DFT results

Compound & Case & Functional & Remark & E$_{vac}$(modified) − E$_{vac}$(unmodified), each relative to the potential deep in the slab [eV] \\
\hline
GaN(0001) after 5.7 HF per nm² adsorb on a surface having three Ga–NH$_{2}$ and one Ga–NH$_{3}$ per four top-layer Ga atoms & 1.05 nm² surface cell & rev-vdW-DF2//r2SCAN+rVV10 & the polar slab has an unscreened field & 0.32 \\